Simulation summary

In substituting for Si in Zr2Si2TeSe [P4mm] (1 in 8) was studied in PET-OMAD-S (machine-learned potential) (remark: doubtful: it relaxed to a cell whose proportions differ from the given one's by over 8%), where its substitution energy equals 1.3 eV.
Mn_Co in NbIr₂Co [P4/mmm] (1 in 8) was studied in PBEsol (remark: doubtful: the cells may be in different spin or electronic states, so their differences needn't come from the stated change), where its substitution energy equals 0.2 eV.
Within LDA, Te substituting for I (5-fold site) in KSnFI2 [P21/m] (1 in 12) (remark: doubtful: it includes the strain energy of another functional's geometry) is found to have a substitution energy of 2.1 eV.
As substituting for Sb in Ti10Al3Sb3 [P-62m] (1 in 6) was studied in r²SCAN+SOC, where its substitution energy equals -1.0 eV.
Mn_Fe in RbFeS₂ [Immm] (1 in 8) was studied in HSE06 (remark: doubtful: it includes the strain energy of another functional's geometry), where its substitution energy equals 0.3 eV.
Within r²SCAN+D3(BJ), Br substituting for Se in NbSn4S8Se2 [P-3m1] (1 in 6) (remark: doubtful: the cells may differ in a second way, such as a distortion that only some of them made, so their differences needn't come from the stated change) is found to have a substitution energy of -0.3 eV.
Within LDA, H substituting for O in Sc3SnO [Pm-3m] (1 in 8) is found to have a substitution energy of 5.1 eV.
Co_Rh (next to 2 Rh and 6 Sn) in Rh₃Sn₄ [R3̄m] (1 in 12) was studied in r²SCAN, where its substitution energy equals 1.4 eV.
Within PBEsol, Si_C (site 1 of 2) in Ti₅C₃P₂ [R3̄m] (1 in 12) is found to have a substitution energy of 2.7 eV.
Within r²SCAN, I_S (site 1 of 5) in Hf₃Ta₂S₅Se₅ [P3m1] (1 in 15) (remark: doubtful: it includes the strain energy of another functional's geometry) is found to have a substitution energy of 0.5 eV.
Within PBEsol, Zr_Cu in La₂Cu₂O₅ [Pbam] (1 in 8) is found to have a substitution energy of -6.1 eV.
Pd_Au (8-fold site) in Ca₂Au₃Zn₄Sn [C222] (1 in 9) was studied in PBEsol, where its substitution energy equals -0.4 eV.